Formula	Symmetry	System	Method	Remark	Result
tetragonal CdNa2Br2F2	I4/mmm, #139	-	HSE06	-	calculated min. direct gap 4.43 eV
tetragonal NiFeDySi2	I-4m2, #119	-	r2SCAN	4f moments left out	max. atomic moment 1.89 μB; magnetization 0.00 T; magnitude of the spin polarisation P at the Fermi energy 0.0 %; energy change from FM to the most stable non-FM ordering -65 meV per magnetic atom
monoclinic mercury(II) tungstate (HgWO4)	C2/c, #15	(111) surface	band alignment in G0W0 (on r2SCAN's bands)	-	IP (G0W0) 8.51 eV; G0W0 electron affinity of the most stable surface 4.47 eV
Ba3BiN	P63/mmc	(10-11) surface	r2SCAN+rVV10	may be polar	surface energy γ 0.64 J/m²